Simulation summary

* RaAgAuGeS4 [P21212]: HSE valence band complexity factor N_v*K* from HSE06 1.3, m_h* in the lightest direction (HSE06) 0.64 mₑ, HSE06 hole effective mass along the heaviest direction 1.31 mₑ, minimum vertical separation between the two highest valence bands near the VBM (HSE06) 1.12 eV, assured HSE06 complexity factor for holes 1.3, assured hole DOS mass m_dh calculated with the HSE06 hybrid functional 1.13 mₑ